Computed values

unsupported (100) nanosheet comprising 8 cationic layers of t-Hf$_{0.5}$Zr$_{0.5}$O$_2$ (P42/nmc), indexed on a 3.6 × 3.6 × 5.2 Å cell, Hf and Zr in alternate planes, with 1 × (O replaced by NH) on each face per 37 Å² cell by r2SCAN+rVV10 (remark: not checked against measurements; the film left that phase as it relaxed, and what it became depends on the search) -> effective coordination number in cation layer 1 from the surface, averaged over both faces 5.6, effective coordination number in cation layer 2 from the surface, averaged over both faces 6.4, effective coordination number in cation layer 3 from the surface, averaged over both faces 6.3, effective coordination number in cation layer 4 from the surface, averaged over both faces 6.4
methylated a-SiO$_2$ (SiOCH model) with 2.8 Si-CH$_3$ and 1.4 OH per nm², inhibitor layer of HCOOH (bound by HCOOH + OH* → CHO2* + H2O), 1.45 nm² cell by r2SCAN+rVV10 (remark: this method missed its lab check on layers' densities and losses; another form might fill its gaps; one patch of a glass that a learned potential made; the full layer is unfavourable at 200 °C and 100 Pa; the slab may have a lower form) -> saturation coverage θ$_{sat}$ (filled until no sites remain or further molecules gain over 0.5 eV less than the first) 1.4 molecules per nm²
a rearranged form of amorphous Al2O3 with F, after adsorbing 5.4 HF per nm², 1.11 nm² cell by r2SCAN+rVV10 (remark: a rebuilt layer, which a real surface needn't reach; from a provisional projection; one patch of a glass that a learned potential made) -> ⟨ICOHP⟩ of F–Al bonds for an added F atom bound to 2 Al with at least one of them over 0.6 Å higher than itself -4.61 eV, avg. F-Al ICOBI bond order (added F bonded to 2 Al, ≥1 of them over 0.6 Å above it) 0.33
NH$_2$/NH-terminated amorphous Si$_3$N$_4$ (4.3 NH$_2$/nm², 4.3 NH/nm²), reaction N-H* + Hf(MeCp)2Me(OMe) → N-Hf(MeCp)2(OMe)* + CH4 (Hf(MeCp)2Me(OMe) = methoxo(methyl)bis(methylcyclopentadienyl)hafnium), 1.16 nm² cell by r2SCAN+rVV10 (remark: one patch of a glass that a learned potential made; the slab has a lower form) -> H–C separation at the saddle point for the bond that forms 1.43 angstrom, Hf–N separation at the saddle point for the bond that forms 2.32 angstrom, d$_{TS}$(N–H) of the bond cleaved in the reaction 1.28 angstrom, d$_{TS}$(Hf–C) of the bond cleaved in the reaction 2.67 angstrom, lower bound on the imaginary frequency of the transition state 1189 cm^-1
the gas-phase dissociation WClBr⁺ → WBr + Cl⁺ by ωB97M-V//ωB97X-D3(BJ) (remark: not checked against measurements) -> dissociation energy D_0 9.55 eV
clean AlN(10$\bar{1}$0) slab, F atom (bonded to Al of the surface; F-surface Al 1.68 Å) of reacted SF6 (split into F3S (on N) and 3 × F (on Al)), coverage 1.08 per nm² by r2SCAN on r2SCAN+rVV10 geometries (remark: other products may be lower) -> ground-state Bader charge of F -0.87 e, Bader charge of F with the core hole (hole charge included) -0.01 e, Bader electron gain ΔN of the adsorbate in response to core ionization (overestimates the transferred charge) 0.13
monoclinic hafnium oxide, Fe-on-Hf substitution, charge 0, spin 2, about C1 symmetry by HSE (remark: the ground state is unsure) -> net unpaired spin on all iron atoms combined 3.78 electrons, net unpaired spin on all hafnium atoms combined 0.03 electrons, net unpaired spin on all oxygen atoms combined 0.19 electrons
Ir substitutional at the W site of freestanding single-layer 2H-WSe$_2$ by rev-vdW-DF2 (remark: a lower bound, as the guest's own compounds aren't counted; not checked against measurements) -> defect formation energy in the neutral charge state, W-rich limit, bulk fcc Ir as the Ir reservoir 3.16 eV, defect formation energy in the neutral charge state, Se-rich limit, bulk fcc Ir as the Ir reservoir 1.68 eV